First-principles data

1. free-standing (111) slab of monoclinic (P21/c) HfO2 with 2 cation layers, H2O coverage of 4 per 49 Å² on each side: HSE06 on r2SCAN+rVV10 geometries (remark: not checked against measurements; sensitive to the arrangement of H) magnitude of the vacuum-level step across the film 0.01 eV, ionisation energy change ΔIE from the bare film (bulk band-edge reference, two-face average) -0.93 eV